Calculated properties

Task: estimate the PBEsol result for Ca-doped polar orthorhombic HfO₂ (Pca2₁) with Ca on 3.12% of cation sites and charge-compensating vacancies on 1.56% of O sites ((111) film, -1% biaxial strain, Hf₃₁CaO₆₃ SQS cell, single domain, axis 1 = long axis, axis 3 ∥ P (fluorite reference)) (remark: not checked against measurements).
Answer: out-of-plane d33,f of a substrate-clamped film -2.41 pm/V